crystal, symmetry, case, method, remark, result
monoclinic Bi2 Cs2 Pd3, C2/m, -, r2SCAN+rVV10, -, K_0 35 GPa
tetragonal In2 P1 Pt8, P4/mmm, -, r²SCAN, -, K_0 223 GPa
monoclinic Nb2 Si4 V3, P21/c, (30-2) surface, r²SCAN, -, WF 4.31 eV
tetragonal Cu2 O4 Zn1, I41/amd, temperature: 300, r²SCAN, -, "LTC in the direction of easiest heat flow at 300 K from the phonon Boltzmann equation at the r2SCAN level 32.49 W m⁻¹ K⁻¹; isotopically pure average lattice thermal conductivity at 300 K (r2SCAN, BTE) 25.00 W m⁻¹ K⁻¹; fractional four-phonon contribution to the inverse lifetime of heat-carrying phonons at 300 K from Boltzmann transport theory at the r2SCAN level 6.3 %; phonon MFP at 50% of cumulative κ_L at 300 K from the Boltzmann transport equation with r2SCAN 50.4 nm; aa component of the lattice thermal conductivity tensor at 300 K (BTE with r2SCAN force constants) 32.49 W m⁻¹ K⁻¹; component of the lattice thermal conductivity tensor along b at 300 K (DFT-r2SCAN, BTE) 32.49 W m⁻¹ K⁻¹"
orthorhombic MgSnN2, -, -, r2SCAN+rVV10, -, heat of formation -0.56 eV per atom
orthorhombic Hg1 Ho2 Pb3, Cmmm, (010) surface, r²SCAN, -, surface energy γ 0.67 J/m²
Ho2Sn2O7, Fd-3m, -, DD-r2SCANH, 4f levels left out, calculated band gap 5.68 eV
L12 Mg3In, Pm-3m, -, r²SCAN, -, heat of formation -0.11 eV per atom
PuNi3-type YNi3, -, (10-14) surface, r²SCAN, -, surface energy γ 1.88 J/m²
orthorhombic Co2 Fe1 Tm2, Immm, -, r²SCAN, -, modulus of rigidity 33 GPa; E-modulus 89 GPa
orthorhombic Cu4 Ge4 Tm3, Immm, -, isotropic Eliashberg theory in r2SCAN, -, isotropic Migdal–Eliashberg critical temperature 0.0 K
tetragonal Ge1 Nb4 Ni1, P4/mcc, -, r²SCAN, -, "electrical resistivity of a square nanowire 8 nm wide at 300 K (r2SCAN, with any SOC correction) 82.9 micro-ohm cm; r2SCAN Drude scattering time τ of electrons at 300 K, including any SOC correction 6.3 fs; Ziman resistivity ρ_e-ph at T = 77 K (r²SCAN plus SOC correction, if any) 17.64 micro-ohm cm; r²SCAN intraband plasma frequency with spin-orbit coupling correction, if any 2.55 eV; temperature coefficient of the phonon-limited resistivity at 300 K (r2SCAN, with any spin-orbit correction) 0.365 % per K; maximum-to-minimum directional resistivity ratio from r2SCAN with any spin-orbit coupling correction 2.37"
orthorhombic Hf3 N4 Y1, Cmmm, -, r²SCAN, -, volumetric mass density 11.58 g/cc; atomization energy per atom 7.20 eV per atom; DOS at the Fermi level 0.255 per eV per atom
tetragonal Al1 O6 Ta2, P42/mnm, -, PBE0, -, heat of formation -2.93 eV per atom
Cr3Si-type V3As, -, -, r²SCAN, -, K_0 208 GPa
rhombohedral Bi1 Hg1 Sb1, R3m, -, r2SCAN+rVV10, -, modulus of rigidity 10 GPa; E-modulus 26 GPa